Computed values

| Compound | System | Method | Remark | a_iso(¹¹⁹Sn) [MHz] | Anisotropic part (A∥ − a)/2 of the ¹¹⁹Sn hyperfine interaction [MHz] |
|---|---|---|---|---|---|
| rutile SnO₂ | complex formed by Ga incorporated on the Sn sublattice and Zn incorporated on the Sn sublattice (Ga_Sn–Zn_Sn), charge -2, spin 1/2, about Cs symmetry, nucleus: Sn with 6 O at 2.06 to 2.07 Å, 4.82 Å from the atom with the most spin, mean of 2 alike | DD-PBE0 on HSE06 geometries | the isotropic part lacks core polarization | 8.09 | -0.70 |